Simulation summary

Calculations on SrCrO2 [P4/mmm] (+2% biaxial strain in the (100) plane) with r2SCAN meta-GGA yield a maximum site-projected spin moment of 3.386 Bohr magnetons, an E_strained − E_unstrained of 7.696 meV/atom and a direction-averaged in-plane stress σip (positive for tension) of 4.589 GPa. Calculations on cobalt platinum nickel silicide (CoPtNiSi3) [Pmm2, #25] with TPSS yield a DOS near EF (about ±0.2 eV) of 0.539 states/eV per atom. Calculations on intermetallic NbCuNi [Pma2, #28] with MACE-MPA-0 (machine-learned potential) yield a volume of 13.5 A^3/atom. With PET-OMAD-S (machine-learned potential), we obtain for MoPd [Pm-3m] a volume of 15.2 A^3/atom. Calculations on intermetallic InMoIr2 [P4/mmm, #123] (constrained to the MgMoIr2 lattice) with DFT-LDA yield a DOS near EF (about ±0.2 eV) of 0.454 states/eV per atom and an avg. Fermi velocity vF of 6.357 10⁵ m/s. Calculations on La3Cu [Pnma] with r2SCAN meta-GGA yield a crystallographic density Dx of 6.333 g/cm³, a ⟨dNN⟩ of 2.984 angstrom, an a-axis lattice constant of 7.148 angstrom, a lattice constant b of 10.48 angstrom, a unit-cell edge length c of 6.722 angstrom and a shortest interatomic distance involving Cu of 2.971 angstrom. With B3LYP, we obtain for Ag2CdSiS2Se2 [C2, #5] (uniaxial strain ∥ [010]: +1.6%) a calculated band gap of 2.01 eV. Calculations on titanium gallium fluoride (TiGa2F8) [C2/m, #12] with HSE12s yield a calculated band gap of 3.50 eV.